Simulation summary

With r2SCAN, we obtain for a regular Si-Si bond with added O near the interface of SiO2 on Si0.75Ge0.25(001) strained to Si (Si0.75Ge0.25 side of interface 1, d = 1.6 Å) (remark: one site in one model; shallow levels aren't counted) a stable charge from the valence band maximum to the conduction band minimum of Si0.75Ge0.25 of 0.00 e.